Calculated properties

Q: What does DFT-r2SCAN give for the magnesium platinum indium germanide Mg3PtIn3Ge2 (P-62m)?
A: The unscreened Drude plasma frequency ħω_p is 4.01 eV, the minimum unscreened plasma energy over polarizations is 3.25 eV, the position of the lowest plasmon resonance is 13.73 eV, the solar absorptance at zero transmittance is 39 %, the visible light transmission (VLT) through a 10 nm film is 13 % and the width of the photon-energy range with hyperbolic dispersion is 0.18 eV.

Q: What does DFT-r2SCAN give for the scandium magnesium antimonide ScMgSb (P4/nmm)?
A: The mean atoms-in-molecules (AIM) basin volume for Sc is 13.8 Å3, the mean atoms-in-molecules (AIM) basin volume for Mg is 10.8 Å3 and the mean atoms-in-molecules (AIM) basin volume for Sb is 47.3 Å3.